Simulation summary

[PBE] Hf-Au-Ag-Al compound Hf4AuAgAl6 in No. 12, (001)-plane biaxial strain: +2% (remark: doubtful: the average over energy may be far from the value at the Fermi level itself, and can even change the other way): average DOS within approximately ±0.4 eV of the Fermi level = 0.654 states/eV per atom
[PBE] InAgO in Cmme (remark: doubtful: the average over energy may be far from the value at the Fermi level itself, and can even change the other way): average DOS within approximately ±0.4 eV of the Fermi level = 0.130 states/eV per atom
[PBEsol] Nb-W-Mo-Pt compound NbW6MoPt4 in No. 6, (010)-plane biaxial strain: -1%: average DOS within approximately ±0.4 eV of the Fermi level = 0.705 states/eV per atom, energy difference ΔE with respect to the unstrained lattice = 5.423 meV atom⁻¹, ⟨σ∥⟩ (tension positive) = -5.530 GPa
[MS2] niobium rhenium tin sulfide NbReSn2S8 in No. 25: average DOS within approximately ±0.4 eV of the Fermi level = 0.304 states/eV per atom
[r²SCAN+rVV10] tantalum molybdenum selenide TaMoSe4 in No. 164, (0001)-plane biaxial strain: +1.5% (remark: doubtful): average DOS within approximately ±0.4 eV of the Fermi level = 0.334 states/eV per atom
[PBEsol] hafnium zirconium niobium nitride HfZr3Nb2N6 in No. 156, (0001)-plane biaxial strain: +1%: average DOS within approximately ±0.4 eV of the Fermi level = 0.375 states/eV per atom, ⟨σ∥⟩ (tension positive) = 4.589 GPa
[LDA] Mo3SnS4Se4 in No. 25, (010)-plane biaxial strain: -1.5%: average DOS within approximately ±0.4 eV of the Fermi level = 0.242 states/eV per atom
[PW91] iron gallium boride Fe3GaB in No. 221, ferromagnetic (111) sheets with alternating magnetization: average DOS within approximately ±0.4 eV of the Fermi level = 0.937 states/eV per atom, largest on-site spin moment = 1.797 μB, energy relative to the ferromagnetically initialized state = 40.51 meV per Fe atom
[PBE] vanadium niobium oxide VNbO4 in No. 47, +1.5% biaxial (001) strain at constant perpendicular cell length: average DOS within approximately ±0.4 eV of the Fermi level = 0.534 states/eV per atom, spin polarization near the Fermi level = 70.05 %, largest on-site spin moment = 1.607 μB, energy difference ΔE with respect to the unstrained lattice = 7.409 meV atom⁻¹, ⟨σ∥⟩ (tension positive) = 7.262 GPa
[PBE] Co-Cu-Al compound CoCuAl in No. 6: average DOS within approximately ±0.4 eV of the Fermi level = 0.830 states/eV per atom, spin polarization near the Fermi level = -41.54 %, largest on-site spin moment = 1.050 μB
[PBEsol] Rh3Te8 in R-3, -0.75% uniaxial strain along [1-100]: average DOS within approximately ±0.4 eV of the Fermi level = 0.338 states/eV per atom, energy difference ΔE with respect to the unstrained lattice = 0.488 meV atom⁻¹, uniaxial stress σ (positive in tension) = -0.819 GPa
[MS2] Ru-Mo compound Ru11Mo in No. 25, +2% strain applied along the [100] axis: average DOS within approximately ±0.4 eV of the Fermi level = 0.799 states/eV per atom, energy difference ΔE with respect to the unstrained lattice = 8.061 meV atom⁻¹, uniaxial stress σ (positive in tension) = 9.322 GPa